Calculated properties

Calculations on substitutional Ag on the Mg site (AgMg) in MgAlB4 in P6/mmm (substitution level 1/4) with DFT (r2SCAN) yield a DOS near EF (about ±0.4 eV) of 0.128 states/eV per atom.
With DFT-PBEsol, we obtain for substitutional S on the P site (SP) in CeRu2P2 in I4/mmm (substitution level 1/10) a DOS near EF (about ±0.4 eV) of 1.489 states/eV per atom.
With r2SCAN+SOC, we obtain for a neutral H interstitial in Mg2ScPd3 in P4/mmm (24-atom cell) a DOS near EF (about ±0.4 eV) of 0.409 states/eV per atom.
With MGGAC, we obtain for TiIrAl3 in Pm-3m a DOS near EF (about ±0.4 eV) of 0.574 states/eV per atom, a spin polarization near the Fermi level of 51.65 % and a largest local spin magnetic moment μ_spin of 0.959 Bohr magnetons.
With hybrid DFT (HSE06), we obtain for substitutional Sc on the Ta site (ScTa) in MgTiTa in P4/nmm (substitution level 1/8) a DOS near EF (about ±0.4 eV) of 0.687 states/eV per atom.
Calculations on a neutral Sb-on-Te antisite defect (SbTe) (site 1 of 2) in La8SnSb3Te4 in R-3m (supercell of 32 atoms) with r2SCAN+SOC yield a DOS near EF (about ±0.4 eV) of 0.360 states/eV per atom.
With DFT (r2SCAN), we obtain for substitutional Pb on the Zr site (PbZr) in Hf3Zr2CN4 in C2/m (substitution level 1/6) a DOS near EF (about ±0.4 eV) of 0.258 states/eV per atom.
With DFT-PBEsol, we obtain for InAl5P4Sb2 in P3m1 a DOS near EF (about ±0.4 eV) of 0.113 states/eV per atom.
Calculations on a neutral Al-on-Mg antisite defect (AlMg) in MgZr2Al in P4/mmm (supercell of 36 atoms) with optB88-vdW yield a DOS near EF (about ±0.4 eV) of 0.730 states/eV per atom.
With MS1, we obtain for a neutral vacancy on the C sublattice (VC) in Sc4GaC2Sb in P-6m2 (supercell of 32 atoms) a DOS near EF (about ±0.4 eV) of 0.398 states/eV per atom.
Calculations on a neutral Cu-on-Au antisite defect (CuAu) (site 1 of 2) in Ba2Au3Cu in Fmmm (supercell of 36 atoms) with DFT (r2SCAN) yield a DOS near EF (about ±0.4 eV) of 0.392 states/eV per atom.
Calculations on Zr substituting for Ta in Ti3TaRu2 in P4/mmm (1 in 4) with OFR2 yield a DOS near EF (about ±0.4 eV) of 0.657 states/eV per atom.
Calculations on substitutional Mn on the Cr site (MnCr) in CrPtPdNi in F222 (substitution level 1/8) with DFT (r2SCAN) (remark: doubtful) yield a DOS near EF (about ±0.4 eV) of 0.907 states/eV per atom, a spin polarization near the Fermi level of -1.36 %, a net μ_spin per cell of 1.058 Bohr magnetons and a largest local spin magnetic moment μ_spin of 3.903 Bohr magnetons.
With TM, we obtain for a neutral Au vacancy in Fe2RhAu in P4/mmm (32-atom cell) a DOS near EF (about ±0.4 eV) of 0.812 states/eV per atom, a spin polarization near the Fermi level of -40.37 %, a net μ_spin per cell of 54.37 Bohr magnetons and a largest local spin magnetic moment μ_spin of 2.974 Bohr magnetons.
With r2SCAN+SOC, we obtain for ordered Sr0.25Ca0.75Pt2 in Cm a DOS near EF (about ±0.4 eV) of 0.539 states/eV per atom.
With hybrid DFT (HSE06), we obtain for La substituting for Sr in Sr2Cu4GeAs3 in C222 (1 in 6) a DOS near EF (about ±0.4 eV) of 0.234 states/eV per atom.
Calculations on La6AlBi in P4/mmm with DFT-PBEsol yield a DOS near EF (about ±0.4 eV) of 1.195 states/eV per atom.
Calculations on Au substituting for Zn in Zn2SbNi3O8 in R-3m (1 in 4) with hybrid DFT (HSE06) (remark: not the ground state) yield a DOS near EF (about ±0.4 eV) of 0.125 states/eV per atom, a spin polarization near the Fermi level of 100 %, a net μ_spin per cell of 9 Bohr magnetons and a largest local spin magnetic moment μ_spin of 1.573 Bohr magnetons.
With hybrid DFT (HSE06), we obtain for a neutral Y-on-Bi antisite defect (YBi) in YAuBi2 in P4/mmm (supercell of 32 atoms) a DOS near EF (about ±0.4 eV) of 0.359 states/eV per atom.
Calculations on Ba5Ca in P4/mmm with rev-vdW-DF2 yield a DOS near EF (about ±0.4 eV) of 1.371 states/eV per atom.
Calculations on a neutral interstitial O atom (O_i) in Ti2In2N in R-3m (supercell of 35 atoms) with hybrid DFT (HSE06) yield a DOS near EF (about ±0.4 eV) of 0.387 states/eV per atom.
Calculations on Sc4BiAsSe2 in P2/m with DFT (LDA) yield a DOS near EF (about ±0.4 eV) of 0.467 states/eV per atom.
Calculations on TaMo4 in I4/mmm with DFT-PBEsol yield a DOS near EF (about ±0.4 eV) of 0.492 states/eV per atom.
With BEEF-vdW, we obtain for BaPdGe2 in R-3m a DOS near EF (about ±0.4 eV) of 0.344 states/eV per atom.